DFT results

PBEsol ΔSCF on r2SCAN+rVV10 geometries predicts that a C atom (bonded to N and 2 C; one of 2 alike) of intact adsorbed benzotriazole on fluorinated monoclinic HfO2(-111) surface (18.3 F/nm²) (coverage 0.76 per nm²) (remark: not checked against measurements; the surface is metastable, as it has a lower form; a bond of the surface opens) has a core-level C 1s binding-energy shift (relative to C bonded to N and 2 C in gaseous benzotriazole, a mean over 2 such atoms) of 1.17 eV.